crystal  space group  system  theory  remark  ΔEf(q = +1) with the Fermi energy at the VBM [eV]  ΔEf(q = 0) with the Fermi energy at the VBM [eV]  ΔEf(q = -1) with the Fermi energy at the VBM [eV]
GeSb4S7  P21/m  Sn on Sb's site, site 2e at 0.85 0.25 0.45, in the growth that favours it most  r2SCAN+rVV10 with HSE06 band edges  further charges may be stable  0.12  0.70  1.08